{"formula": "amorphous MoO3 with 4.1 OH per nm² (a model of molybdenum's native oxide)", "case": "reaction Ru(tmm)(CO)3 → Ru(tmm)(CO)2* + CO (Ru(tmm)(CO)3 = tricarbonyl(trimethylenemethane)ruthenium) at a full inhibitor layer of 3-hexyne (bound by hexyne + H* → C6H11*; 2.7 per nm²), less one molecule per cell,, 1.46 nm² cell, gas at 10 Pa", "xc": "transition-state theory on rev-vdW-DF2//r2SCAN+rVV10", "remark": "not checked against measurements; an unconfirmed saddle; one patch of a glass that a learned potential made; with estimated vibrations", "log10 of the net rate per site in s⁻¹, ignoring competing reactions (150 °C)": -17.1, "log10 of the net rate per site in s⁻¹, ignoring competing reactions (250 °C)": -13.9, "log10 of the net rate per site in s⁻¹, ignoring competing reactions (350 °C)": -11.7}
{"formula": "alpha-quartz germanium(IV) oxide", "sg": "No. 152", "case": "point defect Vac_O, charge +1, spin 1/2, about C1 symmetry, nucleus: Ge with 4 O at 1.74 to 1.75 Å, 3.18 Å from the atom with the most spin", "xc": "HSE", "remark": "this charge is never the stable one", "quadrupole coupling eQVzz/h of ⁷³Ge [MHz]": 8.69, "field-gradient asymmetry η": 0.70, "net spin on the atom (in its Voronoi cell) [electrons]": 0.013, "net s spin on the atom (in its PAW sphere) [electrons]": 0.007, "net p spin on the atom (in its PAW sphere) [electrons]": 0.008, "net d spin on the atom (in its PAW sphere) [electrons]": 0.001}